{"compound": "monoclinic silicon ditelluride", "space_group": "P21/c, no. 14", "system": "nanosheet, 1-layer", "method": "rVV10", "calculated E_g [eV]": 1.1}
{"compound": "monoclinic ordered In0.4Ga0.2Al0.4As", "space_group": "C2, no. 5", "system": "(100) face, t_film = 9.2 Å", "method": "HSE06 hybrid DFT", "calculated E_g [eV]": 1.4}
{"compound": "Hf4BN2", "space_group": "Cmcm", "system": "O substituting for N, 1 in 12", "method": "r2SCAN meta-GGA", "substitution energy [eV]": -1.3}
{"compound": "triclinic Yb2ZnS2Te2O14", "space_group": "P-1, no. 2", "system": "Y_Yb defect, 1 of 4 replaced", "method": "HSE06 hybrid DFT", "remark": "doubtful; 4f levels left out", "calculated widest DOS gap near the Fermi level E_F [eV]": 5.889}
{"compound": "Cu2ZnAlTe4", "space_group": "I-42m", "system": "Cl substituting for Te, 1 in 16", "method": "r2SCAN meta-GGA", "substitution energy [eV]": -0.9}
{"compound": "rhombohedral Pd2AuSn4", "space_group": "R-3m, no. 166", "system": "(10-11) face, t_film = 7.5 Å", "method": "DFT (PBEsol)", "WF [eV]": 4.3}
{"compound": "tetragonal Ti4Co", "space_group": "I4/m, no. 87", "method": "MACE-MPA-0 (machine-learned potential)", "formation energy [eV per atom]": -0.2}
{"compound": "monoclinic ordered Hf0.375Ti0.625Si", "space_group": "Pm, no. 6", "system": "Sb_Si defect (site 4 of 8), 1 of 16 replaced", "method": "PET-MAD-S 1.6 (machine-learned potential)", "substitution energy [eV]": 1.9}
{"compound": "orthorhombic WTiO4", "space_group": "Pmc21, no. 26", "method": "r2SCAN+rVV10", "remark": "doubtful: it includes the strain energy of another functional's geometry", "formation energy [eV per atom]": -2.4}
{"compound": "Sr2AgSn5", "space_group": "I4mm", "system": "neutral H interstitial, 32-atom cell", "method": "r2SCAN+D3(BJ)", "electronic density of states near the Fermi level (within about 0.4 eV) [states/eV per atom]": 0.366}
{"compound": "orthorhombic ZrSSe", "space_group": "Pmn21, no. 31", "system": "nanosheet, 2-layer slab", "method": "DFT-LDA", "E_vac − E_CBM [eV]": 5.5}
{"compound": "monoclinic Cu2CdIn2Se5", "space_group": "Cm, no. 8", "system": "(010) face, t_film = 4.1 Å", "method": "DFT (PBEsol)", "E_vac − E_CBM [eV]": 4.0}
{"compound": "orthorhombic CoAg2Cu", "space_group": "Pmm2, no. 25", "method": "r2SCAN meta-GGA", "remark": "doubtful: the run may have ended in a false, metastable or unconverged electronic or spin state", "formation energy [eV per atom]": 0.3}
{"compound": "orthorhombic Ir3Co4", "space_group": "Imm2, no. 44", "method": "BEEF-vdW", "remark": "not the ground state", "electronic density of states near the Fermi level (within about 0.4 eV) [states/eV per atom]": 1.308, "electron spin polarization in an energy window around E_F [%]": -18.27, "largest atomic spin magnetic moment [μ_B]": 1.616}
{"compound": "hexagonal Nb3MoN4", "space_group": "P-6m2, no. 187", "system": "Mo_Nb^{0} defect (site 2 of 2), 32-site supercell", "method": "r2SCAN meta-GGA", "electronic density of states near the Fermi level (within about 0.4 eV) [states/eV per atom]": 0.370}
{"compound": "tetragonal HfTiNiSi2", "space_group": "I-4m2, no. 119", "system": "(100) face, t_film = 7.6 Å", "method": "r2SCAN meta-GGA", "WF [eV]": 4.1}